reduced-density amorphous InGaZnO₄ (ρ = 4.75 g cm⁻³), Zn atom (bonded to 4 O; 3.29 Å from the defect) at interstitial H (charge -1; as H on metal; nearest metals Ga at 1.6 Å, In at 2.9 Å, Zn at 2.9 Å, In at 3.1 Å and Zn at 3.1 Å) by LAK on r²SCAN geometries (remark: such values missed their lab check; a learned potential made the glass; the structure isn't a minimum in HSE06; usually not the lowest form at this charge; includes a lasting rearrangement of the glass) → ⁶⁷Zn quadrupole coupling constant (C_Q) 27.6 MHz
amorphous In-Zn mixed oxide with a molar In-to-Zn ratio of 1:1, Zn atom (bonded to 4 O; 3.29 Å from the defect) at interstitial H (charge -1; as a hydroxyl; nearest metals In at 2.3 Å, In at 2.7 Å, Zn at 2.8 Å, In at 2.8 Å and Zn at 3.0 Å) by LAK on r²SCAN geometries (remark: such values missed their lab check; a learned potential made the glass; it may ionize in a larger cell; metals trap two of the electrons, and in HSE06 such forms are almost never as stable as charge +1; includes a lasting rearrangement of the glass) → ⁶⁷Zn quadrupole coupling constant (C_Q) 16.6 MHz
In-Ga-Zn oxide (amorphous, 3:2:1 metal atomic ratio), Zn atom (bonded to 4 O; 3.84 Å from the defect) at an O vacancy holding one H (charge +1; as H on metal; the missing O was bonded to 2 In and 2 Ga; nearest metals Ga at 2.1 Å, In at 2.2 Å, In at 2.2 Å, Ga at 2.4 Å and In at 3.5 Å) by r2SCAN (remark: such values missed their lab check; a learned potential made the glass) → ⁶⁷Zn quadrupole coupling constant (C_Q) 18.3 MHz, asymmetry parameter of the nuclear quadrupole interaction 0.53
In-Ga-Zn oxide (amorphous, 1:3:6 metal atomic ratio), Zn atom (bonded to 4 O; 3.84 Å from the defect) at an O vacancy holding two H (charge 0; as two H on metals; the missing O was bonded to 1 Ga and 3 Zn; nearest metals Ga at 1.9 Å, Zn at 2.0 Å, Zn at 2.0 Å, Zn at 2.3 Å and Ga at 3.4 Å) by LAK on r²SCAN geometries (remark: such values missed their lab check; a learned potential made the glass; the sign means little, as η is near 1) → ⁶⁷Zn quadrupole coupling constant (C_Q) 22.1 MHz
In-Ga-Zn oxide (amorphous, 3:1:2 metal atomic ratio), Zn atom (bonded to 4 O; 2.47 Å from the defect) at interstitial H (charge +1; as a hydroxyl; nearest metals Zn at 2.3 Å, Zn at 2.5 Å, Zn at 2.5 Å, In at 2.6 Å and In at 2.7 Å) by HSE06 on r²SCAN geometries (remark: such values missed their lab check; a learned potential made the glass) → ⁶⁷Zn quadrupole coupling constant (C_Q) 25.4 MHz
In-Ga-Zn oxide (amorphous, 2:1:2 metal atomic ratio), Zn atom (bonded to 5 O; to 4 O without the defect; 2.62 Å from the defect) at interstitial H (charge -1; as a hydroxyl; nearest metals Ga at 2.4 Å, Zn at 2.4 Å, Zn at 2.6 Å, Zn at 2.7 Å and Zn at 2.9 Å) by r2SCAN (remark: such values missed their lab check; a learned potential made the glass; metals trap two of the electrons, and in HSE06 such forms are almost never as stable as charge +1; includes a lasting rearrangement of the glass) → ⁶⁷Zn quadrupole coupling constant (C_Q) 21.8 MHz, asymmetry parameter of the nuclear quadrupole interaction 0.49
In-Ga-Zn oxide (amorphous, 1:1:4 metal atomic ratio), Zn atom (bonded to 4 O; 3.96 Å from the defect) at interstitial H (charge -1; as H on metal; nearest metals Ga at 1.5 Å, In at 2.3 Å, Zn at 2.5 Å, Zn at 2.5 Å and Zn at 3.1 Å) by r2SCAN (remark: such values missed their lab check; a learned potential made the glass; usually not the lowest form at this charge; includes a lasting rearrangement of the glass) → ⁶⁷Zn quadrupole coupling constant (C_Q) 16.0 MHz, asymmetry parameter of the nuclear quadrupole interaction 0.52
amorphous In-Ga-Zn oxide (In:Ga:Zn = 2:1:1), Zn atom (bonded to 3 O; to 4 O without the defect; 2.94 Å from the defect) at interstitial H (charge -1; as a hydroxyl; nearest metals Ga at 2.4 Å, In at 2.7 Å, In at 2.9 Å, Zn at 2.9 Å and In at 3.1 Å) by r2SCAN (remark: such values missed their lab check; a learned potential made the glass; the structure isn't a minimum in HSE06; it may ionize in a larger cell; metals trap two of the electrons, and in HSE06 such forms are almost never as stable as charge +1; includes a lasting rearrangement of the glass; the sign means little, as η is near 1) → ⁶⁷Zn quadrupole coupling constant (C_Q) 13.7 MHz, asymmetry parameter of the nuclear quadrupole interaction 0.91
amorphous In-Ga-Zn oxide (In:Ga:Zn = 1:1:2), Zn atom (bonded to 3 O; 3.10 Å from the defect) at an O vacancy (charge 0; the missing O was bonded to 1 In and 2 Ga; nearest metals Ga at 1.5 Å, Ga at 1.6 Å, In at 2.3 Å, Zn at 3.1 Å and Ga at 3.4 Å) by HSE06 on r²SCAN geometries (remark: such values missed their lab check; a learned potential made the glass) → ⁶⁷Zn quadrupole coupling constant (C_Q) 53.3 MHz
amorphous Ga-Zn mixed oxide with a molar Ga-to-Zn ratio of 1:5, Zn atom (bonded to 4 O at 1.96 to 2.17 Å), defect-free, quenched sample 1 by LAK on r²SCAN geometries (remark: such values missed their lab check; a learned potential made the glass; the sign means little, as η is near 1) → ⁶⁷Zn quadrupole coupling constant (C_Q) -15.0 MHz
In-Ga-Zn oxide (amorphous, 1:3:2 metal atomic ratio), Zn atom (bonded to 3 O and 1 H; to 3 O without the defect; 1.69 Å from the defect) at an O vacancy holding one H (charge +1; as H on metal; the missing O was bonded to 1 In, 1 Ga and 1 Zn; nearest metals Zn at 1.7 Å, Ga at 2.0 Å, In at 2.6 Å, Ga at 3.1 Å and Ga at 3.2 Å) by r2SCAN (remark: such values missed their lab check; a learned potential made the glass) → ⁶⁷Zn quadrupole coupling constant (C_Q) 23.6 MHz, asymmetry parameter of the nuclear quadrupole interaction 0.48
amorphous In-Ga-Zn oxide (In:Ga:Zn = 5:1:6), Zn atom (bonded to 4 O; 2.91 Å from the defect) at interstitial H (charge -1; as H on metal; nearest metals In at 2.1 Å, In at 2.2 Å, In at 2.2 Å, In at 2.9 Å and Zn at 2.9 Å) by HSE06 on r²SCAN geometries (remark: such values missed their lab check; a learned potential made the glass; usually not the lowest form at this charge) → ⁶⁷Zn quadrupole coupling constant (C_Q) 14.0 MHz
amorphous In-Zn mixed oxide with a molar In-to-Zn ratio of 1:3, Zn atom (bonded to 4 O; 3.89 Å from the defect) at an O vacancy (charge +2; the missing O was bonded to 1 In and 3 Zn; nearest metals Zn at 1.7 Å, In at 2.0 Å, Zn at 2.6 Å, Zn at 3.1 Å and Zn at 3.2 Å) by r2SCAN (remark: such values missed their lab check; a learned potential made the glass) → ⁶⁷Zn quadrupole coupling constant (C_Q) 29.5 MHz, asymmetry parameter of the nuclear quadrupole interaction 0.62
In-Ga-Zn oxide (amorphous, 4:2:3 metal atomic ratio), Zn atom (bonded to 4 O; 3.48 Å from the defect) at an O vacancy holding two H (charge +2; as one H on metal and a hydroxyl; the missing O was bonded to 3 In and 1 Zn; nearest metals In at 2.0 Å, Zn at 2.1 Å, In at 2.3 Å, In at 2.7 Å and Ga at 3.1 Å) by LAK on r²SCAN geometries (remark: such values missed their lab check; a learned potential made the glass) → ⁶⁷Zn quadrupole coupling constant (C_Q) 24.9 MHz
amorphous In-Zn mixed oxide with a molar In-to-Zn ratio of 1:5, Zn atom (bonded to 4 O at 1.90 to 1.98 Å), defect-free, quenched sample 1 by HSE06 on r²SCAN geometries (remark: such values missed their lab check; a learned potential made the glass) → ⁶⁷Zn quadrupole coupling constant (C_Q) 17.4 MHz